DFT results

With a mean-field microkinetic model on rev-vdW-DF2 (worse than guessing on published processes), we obtain for ABC-type thermal ALD of Ru on Ru(0001) (A = Ru(acac)2(CO)2, B = O2, C = NH3) (doses: 10 Pa for 2 s then 100 Pa for 10 s then 100 Pa for 10 s, with 5 s purges, acac: acetylacetonate) (remark: this model missed its lab check; the model has no sink for the precursor's carbon, so any that stays limits growth; no sign that the precursor is stable; rests on which adsorbates are assumed to crowd each other; the precursor may go on decomposing, so the real window may end far lower; the film may be impure) a highest temperature of the ALD window (scanned from 50 to 400 °C) of 400 °C. Calculations on a freestanding 1.19-nm-thick (111)-oriented thin film of zirconium nitride (Fm-3m) (9 atomic layers, both faces Zr-terminated) with PBEsol on rescaled r2SCAN geometries yield a density of states at the Fermi level of 0.642 states/(eV atom). With ωB97M-V//ωB97X-D3(BJ), we obtain for the gas-phase dissociation GaH2(NEt2)⁻ → GaH2 + NEt2⁻ (remark: not checked against measurements; the ion is at best metastable) a dissociation energy at 0 K of 2.64 eV. With r2SCAN+rVV10, we obtain for B3-type GaN:Ti with cation-site occupancies of 18.8% Ti and 6.25% compensating vacancies (stress-free, one quasi-random Ga36Ti9N48 cell) an effective coordination number of Ga of 4.0, a mean bond length of Ga of 1.944 Å, an effective coordination number of Ti of 3.8, a mean bond length of Ti of 1.908 Å, an effective coordination number of N of 3.7 and a mean bond length of N of 1.936 Å. Calculations on the reaction GaCl3(g) + H* → GaCl2* + HCl(g) (exchange with a surface group; the two bonds swap partners) at a surface Si atom on H-terminated Si(110) (1.25 nm² cell) with rev-vdW-DF2//r2SCAN+rVV10 (remark: not checked against measurements) yield an adsorption energy before reaction (negative if bound) of -0.54 eV. With r2SCAN ΔSCF on r2SCAN+rVV10 geometries, we obtain for a surface Co atom (bonded to H and 9 Co, and to S of the adsorbate; 0.2 Å above the adsorbate-free surface's top heavy atom) beside reacted MeSH (split into CH3S (on Co) and H (on Co)) on bare Co(0001) (coverage 1.19 per nm²) (remark: its lab check passed, but had no case like this; its calibration, in a metal, may not carry over; other products may be lower; about the mean of a spin-split line) a core-level Co 2p3/2 binding energy (from the Fermi level, calibrated to one measured line) of 778.32 eV. With transition-state theory on PBE0-D3(BJ), we obtain for the gas-phase reaction Mo(OiPr)6 + H2O → Mo(OH)(OiPr)5 + iPrOH (remark: not checked against measurements; the barrier from the reactants' complex may be much higher) a log10 of the rate per molecule in s⁻¹ under 100 Pa of the co-reactant (200 °C) of -7.6, a log10 of the rate per molecule in s⁻¹ under 100 Pa of the co-reactant (300 °C) of -6.1 and a log10 of the rate per molecule in s⁻¹ under 100 Pa of the co-reactant (400 °C) of -5.1. Calculations on Ga on the N site in gallium nitride (charge +1, spin 3/2, about C3v symmetry, nucleus: Ga with 3 N at 1.92 Å and 1 Ga at 2.33 Å, 2.33 Å from the atom with the most spin, mean of 3 alike) with HSE yield a quadrupole coupling eQVzz/h of ⁶⁹Ga of 32.7 MHz, a field-gradient asymmetry η of 0.01, a net spin on the atom (in its Voronoi cell) of 0.209 electrons, a net s spin on the atom (in its PAW sphere) of 0.021 electrons, a net p spin on the atom (in its PAW sphere) of 0.105 electrons and a net d spin on the atom (in its PAW sphere) of 0.026 electrons. Calculations on SiCl adsorbed on tetragonal MoSi2(110) with mixed Mo/Si termination with rev-vdW-DF2 yield a shortest bond from adsorbate Si to surface Si of 2.26 Å, a shortest bond from adsorbate Si to surface Mo of 2.83 Å and a Si-Cl bond length within the adsorbate of 2.08 Å. With RPBE, we obtain for a Si dangling bond (backed by three C) near the interface of SiO2 on 4H-SiC(11-20) (0.8 Å into the 4H-SiC from interface 2, total charge 0, reaction: Si-H → bare Si + H in a nearby bond) (remark: one path at one site in one model; the bonds that change differ from those named; an end point may not be fully relaxed; a higher saddle may be missing; more than one step, with one saddle converged; the path dips below its end; the same calculation in HSE06 missed its lab check) a reverse barrier of 1.28 eV. Calculations on the reaction MoCl5 → MoCl4* + Cl* at a full inhibitor layer of 1,2,4-triazole (bound by triazole → C2H3N3*; 2.7 per nm²) on bare tungsten(110) (1.48 nm² cell, gas at 10 Pa) with transition-state theory on optB88-vdW//r2SCAN+rVV10 (remark: not checked against measurements; an unconfirmed saddle; the inhibitors move aside, over an unknown barrier; with estimated vibrations) yield a log10 of the net rate per site in s⁻¹, ignoring competing reactions (250 °C) of 4.1, a log10 of the net rate per site in s⁻¹, ignoring competing reactions (400 °C) of 4.1 and a log10 of the net rate per site in s⁻¹, ignoring competing reactions (550 °C) of 4.0. Calculations on Ca single atom + 21.8° 5/7 tilt GB (N-N bonds) in free-standing h-BN monolayer (where it lands from above) with r2SCAN+rVV10 yield a Bader charge of Ca of 1.51 e, a Hirshfeld moment of Ca of 0.00 μB, a net spin moment of 0 μB, a shortest Ca-N distance of 2.11 Å and a shortest Ca-B distance of 2.40 Å. With rev-vdW-DF2, we obtain for Re substituting for Pt in free-standing monolayer 1T-PtSe2 a most stable charge with Fermi level in mid gap of 0.00 e. With HSE06 on r2SCAN geometries, we obtain for an O atom (bonded to 3 In and 1 Zn; 3.19 Å from the defect) at interstitial H (charge -1; as a hydroxyl; nearest metals In at 2.7 Å, In at 2.8 Å, In at 2.8 Å, Ga at 2.8 Å and Ga at 2.9 Å) in amorphous InGaZnO4 of low density (4.75 g/cm³) (remark: such values missed their lab check; a learned potential made the glass; it may ionize in a larger cell; metals trap two of the electrons, and in HSE06 such forms are almost never as stable as charge +1; includes a lasting rearrangement of the glass) a quadrupole coupling C_Q of ¹⁷O of 2.73 MHz. Calculations on gaseous SiCl2Br (name: bromodichlorosilyl radical) with CCSD(T)//ωB97X-D3(BJ) yield an adiabatic ionization energy of 7.74 eV. Calculations on Os on Si's site in α-quartz SiO2 (P3221) (net spin 2 μB at charge +2 and 1 μB at charge +1) with DD-r2SCAN (remark: the spin is unsure; such values missed their lab check) yield a vertical emission energy if radiative (electron capture at charge +2) of 6.82 eV, a vertical photoionization energy (electron release from charge +1) of 9.65 eV, a vertical emission energy if radiative (hole capture at charge +1) of 0.93 eV and a vertical photoionization energy (hole release from charge +2) of 3.76 eV. Calculations on Ce-doped monoclinic Hf0.5Zr0.5O2 (P21/c) with 6.25% of cation sites substituted (clamped to the polar phase's (111) plane at +2% biaxial strain, in its own lowest orientation, one quasi-random Hf15Zr15Ce2O64 cell) with HSE06 on r2SCAN+rVV10 geometries (remark: not checked against measurements) yield a highest filled level relative to the polar Pca21 film's (aligned at the anions) of -0.16 eV and a lowest empty level relative to the polar Pca21 film's (aligned at the anions) of 0.16 eV. Calculations on the reaction Ru(EtCp)2 → C14H17Ru* + H* (by C-H scission, on the surface's metal atoms; Ru(EtCp)2 = bis(ethylcyclopentadienyl)ruthenium) at a full inhibitor layer of 1,3-dimethylimidazol-2-ylidene (bound by IMe → C5H7N2* + ½ H2; 3.4 per nm²), less one molecule per cell, on clean TiN(100) (1.78 nm² cell, gas at 10 Pa) with transition-state theory on optB88-vdW//r2SCAN+rVV10 (remark: not checked against measurements; a higher saddle may lie on the way; an unconfirmed saddle; other bonds change too; with estimated vibrations) yield a log10 of the reverse rate constant in s⁻¹ (250 °C) of 5.4. With RPBE on r2SCAN geometries, we obtain for vacancy-assisted Mn migration in ditantalum nitride (P-31m) (on Ta's site, paired with a vacancy of Ta) (remark: not checked against measurements; activation energies built on it missed their lab check) a migration barrier (within the (001) plane) of 3.07 eV, a upper bound on the migration barrier (in all three dimensions) of 3.48 eV and a top of the highest hop in which the guest moves (above the lowest guest-vacancy pair) of 1.81 eV. With CCSD(T)//ωB97X-D3(BJ), we obtain for dissociative electron attachment to gas-phase SnF2 yielding SnF⁻ + F (remark: not checked against measurements) a thermochemical threshold energy at 0 K of 4.15 eV. With r2SCAN+rVV10, we obtain for pseudomorphic V/Hf(0001) (3 monolayers) (remark: the slab's magnetism may be an artefact) a work function of 3.54 eV, a shortest distance from the first layer to substrate Hf of 2.80 Å, a magnitude of the top layer's Hirshfeld spin moment per atom of 2.24 μB and a top layer's d-band centre relative to the Fermi level of 0.98 eV. With r2SCAN+rVV10, we obtain for Pt substitutional at the Se site of freestanding single-layer 2H-MoSe2 (remark: a lower bound, as the guest's own compounds aren't counted; not checked against measurements) a formation energy when neutral (Mo-rich, with Pt from fcc Pt) of 1.99 eV and a formation energy when neutral (Se-rich, with Pt from fcc Pt) of 3.01 eV. With HSE06 on r2SCAN geometries, we obtain for an In atom (neighbours O at 2.08, 2.15, 2.18, 2.24, 2.27 and 2.28 Å; nearest metal Ga at 3.01 Å; 4.54 Å from the defect) at an O vacancy (charge +1; the missing O was bonded to 1 Ga and 3 Zn; nearest metals Zn at 2.1 Å, Zn at 2.2 Å, Zn at 2.5 Å, Ga at 2.5 Å and Ga at 3.1 Å) in amorphous In-Ga-Zn oxide (In:Ga:Zn = 1:3:6) (remark: not checked against measurements; a learned potential made the glass; this method's Ga and In couplings were 30 to 70% too small in two measured radicals; the isotropic part lacks core polarization; this form is never the stable one in HSE06) an isotropic ¹¹⁵In hyperfine coupling of -16.0 MHz, a principal ¹¹⁵In hyperfine value (smallest in size) of -15.0 MHz, a principal ¹¹⁵In hyperfine value (middle in size) of -15.9 MHz and a principal ¹¹⁵In hyperfine value (largest in size) of -17.0 MHz. Calculations on gaseous BCl2(OH2)⁻ (in loosely held pieces, anion of: aquadichloroboron) with ωB97M-V//ωB97X-D3(BJ) yield a ground-state spin multiplicity of 1.